According to PBEsol, Ga2PAs (Pmn21) (+1% biaxial strain in the (001) plane) (remark: doubtful) has a static dielectric constant κ of 14.3.